DFT results

- intermetallic LaCo2 in P6/mmm, hexagonal, (11-20) surface, 7.8 Å film: PBEsol+DMFT max. long-lived d moment (PM state) 0.921 μ_B, max. d-shell μ_inst 1.609 μ_B, mass enhancement factor 2.468